Calculated properties

crystal & symmetry & case & method & remark & separation of the neighboring titanium atoms pulled apart most under tensile loading to 10% strain [Å] & separation of the neighboring titanium atoms pulled apart most under tensile loading to 12.5% strain [Å] & separation of the neighboring titanium atoms pulled apart most under tensile loading to 15% strain [Å] & separation of the neighboring titanium atoms pulled apart most under tensile loading to 17.5% strain [Å] & separation of the neighboring titanium atoms pulled apart most under tensile loading to 20% strain [Å] & separation of the neighboring titanium atoms pulled apart most under tensile loading to 22.5% strain [Å] \\
\hline
Ti5Si3 & P6_3/mcm & Mn5Si3 prototype, [0001] tensile loading, all other stresses zero & DFT-r2SCAN & run without spin, though a magnetic state lies lower at the highest stress; past the first instability in r2SCAN & 2.811 & 2.875 & 2.939 & 3.002 & 3.066 & 3.130 \\